compound & space group & case & theory & remark & result & measured \\
\hline
PbSiGe₂ & P-4m2, #115 & - & DFT (PBEsol) & - & lattice parameter along the a axis 4.152 Å; c lattice constant 6.006 Å; density ρ 6.104 g/cm3; average distance from each atom to its closest neighbor 2.512 Å; minimum first-shell distance around Ge 2.457 Å; maximum first-shell bond length around germanium 2.676 Å & - \\
NbWGeSi₃ & Amm2, #38 & - & PET-OMat-S (machine-learned potential) & - & atomic volume 14.6 Å³/atom & - \\
monteponite (CdO) & - & - & PET-OMat-S (machine-learned potential) & - & arithmetic mean of the Voigt and Reuss shear moduli 41.99 GPa; VRH-averaged elastic modulus E 113.0 GPa; ν_VRH 0.346; isotropic aggregate VP 4.785 km s⁻¹; aggregate shear-wave velocity VS 2.322 km s⁻¹; Debye temperature derived from elastic moduli 324.8 K & Debye temperature = 255 K (NaCl type, 298 K, diffraction, X-ray Debye-Waller factors) \\
ordered Ga₀.₅Al₁.₅O₃ & R-3, #148 & -1% strain applied along the [11-20] axis & DFT (PBE) & - & energy difference ΔE with respect to the unstrained lattice 1.064 meV per atom; uniaxial stress σ (positive in tension) -3.497 GPa & - \\
rock salt PbSe & - & -2% strain applied along the [111] axis & DFT (PBE) & - & energy difference ΔE with respect to the unstrained lattice 1.725 meV per atom; uniaxial stress σ (positive in tension) -0.896 GPa & - \\
intermetallic MnPtNi₂ & Cmmm, #65 & - & RPBE & not the ground state; doubtful: it includes the strain energy of another functional's geometry & formation energy per atom -0.13 eV atom⁻¹ & - \\
strontium zirconium niobium oxide (Sr₂ZrNbO₆) & P4/mmm, #123 & under an applied pressure of 9 GPa & DFT (PBEsol) & - & atomic volume 12.9 Å³/atom & - \\
Mo₄S₂Se₃Te₃ & P3m1, #156 & - & r2SCAN+rVV10 & without LO-TO splitting & highest-frequency Γ mode without LO–TO splitting 420 cm^-1 & - \\
MgZnSe2 & P3m1 & - & r2SCAN+D3(BJ) & - & electron band mass 0.16 m₀ & - \\
hafnium cobalt nickel silicide (HfCoNiSi₂) & C2, #5 & - & DFT (PBEsol) & - & density of states N(E) averaged over approximately EF ± 0.4 eV 0.612 states/eV per atom; near-EF spin polarization 0.64 %; maximum local spin moment 0.257 μ_B & - \\
intermetallic MnCoNi₆ & P4/mmm, #123 & - & WC & - & density of states N(E) averaged over approximately EF ± 0.2 eV 1.167 states/eV per atom; near-EF spin polarization -59.13 %; maximum local spin moment 3.168 μ_B & - \\
thallium indium phosphide (TlIn₂P₃) & P3m1, #156 & +3% strain applied along the [1-100] axis & DFT (PBEsol) & - & lattice parameter along the a axis 4.272 Å; c lattice constant 10.20 Å; density ρ 5.545 g/cm3; average distance from each atom to its closest neighbor 2.559 Å; minimum first-shell distance around P 2.544 Å; maximum first-shell bond length around phosphorus 2.603 Å & - \\
R8 Sn & R-3, #148 & - & DFT (PBE) & - & density of states N(E) averaged over approximately EF ± 0.2 eV 0.226 states/eV per atom; energy relative to the diamond cubic phase 75.85 meV per atom & - \\
MnBC & P-6m2, #187 & - & MACE-MPA-0 (machine-learned potential) & - & elastic tensor component C44 57.71 GPa; ν_VRH 0.282; isotropic aggregate VP 8.617 km s⁻¹; aggregate shear-wave velocity VS 4.748 km s⁻¹; Debye temperature derived from elastic moduli 784.5 K & - \\
YSc2GaN4 & I4/mmm & - & GW (G0W0 from PBE) & - & calculated smallest direct gap 1.348 eV & - \\
niobium tungsten molybdenum selenide (NbW₂MoSe₈) & Pmm2, #25 & - & PBE+D3(BJ) & - & atomic volume 20.1 Å³/atom & - \\